| crystal | space group | system | method | remark | result | measured |
|---|---|---|---|---|---|---|
| Y2O2IBr | C2/m | - | r²SCAN+rVV10 | - | hole mass (harmonic mean over directions) 0.793 m_e; energy of mixing from YOBr and YOI in the R-3m structure -3.115 meV/atom | - |
| CuCo2MnN | #123 | - | LDA | doubtful: it includes the strain energy of another functional's geometry | formation energy -0.1 eV/atom | - |
| SnGa2Al2Sb2Te | #5 | - | PBEsol0+SOC | - | energy of mixing from Ga4SnSb2Te and Al4SnSb2Te in the I-42m structure 1.558 meV/atom | - |
| CdSrOSe | #186 | - | PBEsol | - | bulk modulus 57 GPa | - |
| Sn2Cd2S3Se | #8 | - | N12 | - | mean electron effective mass 0.52 m_e | - |
| TiMnTe4 | P-3m1 | at 1 GPa | rVV10 | - | lowest optical phonon at the zone centre (negative if imaginary) 28.54 cm⁻¹ | - |
| AlKSe2O8 | #12 | - | rMS-RPBEl | - | volume 16 Å³/atom | - |
| SnMgK2S4 | #121 | - | LDA | doubtful: it includes the strain energy of another functional's geometry | formation energy -1.1 eV/atom | - |
| Sc2ZrPd3 | P4/mmm | - | r²SCAN | - | resistivity times mean free path, ρλ (along c) 10.63 10⁻¹⁶ Ω m² | - |
| SnCdCu2Te4 | #121 | +1.6% [001] uniaxial strain, lateral dimensions fixed | LDA | - | energy relative to the unstrained cell 1.529 meV/atom; uniaxial stress, positive in tension 1.194 GPa | - |
| In2Ni2LaB | #123 | - | SOGGA | - | formation energy -0.3 eV/atom | - |
| PbSiGe6 | #82 | +3% biaxial strain parallel to (001) | GFN1-xTB (tight binding) | - | lowest optical phonon at the zone centre (negative if imaginary) 53.62 cm⁻¹ | - |
| H | P63/mmc | at 4 GPa | r²SCAN+D3(BJ) | - | computed band gap 7.1 eV | H2 (solid, P63/mmc) at ambient pressure: band gap = 15.0 eV (solid molecular hydrogen) |
| SnRhMnTi | #216 | - | HISS+SOC | - | computed band gap 0.9 eV | - |
| rhenium diboride (ReB2) | #194 | - | HSE06 | without LO-TO splitting | highest zone-center phonon frequency 821 cm-1 | - |
| InAuPd4 | #12 | at 6 GPa | PET-MAD-S 1.6 (machine-learned potential) | - | volume 15 Å³/atom | - |